Crystal & Space group & System & Method & Remark & Highest Γ-point phonon frequency [cm⁻¹] \\
\hline
Mg2GeO2S2 & No. 8 & - & MACE-MPA-0 (machine-learned potential) & without LO-TO splitting & 553 \\
Sn2GeSi & No. 25 & biaxially strained by +2% in the (001) plane, cell otherwise fixed & GFN1-xTB (tight binding) & without LO-TO splitting & 325 \\
BaCdMn2O6 & No. 187 & - & PET-OMat-S (machine-learned potential) & without LO-TO splitting & 646 \\
HfNbC2 & No. 187 & fixed TiNbC2 cell & PET-OMat-S (machine-learned potential) & without LO-TO splitting & 708 \\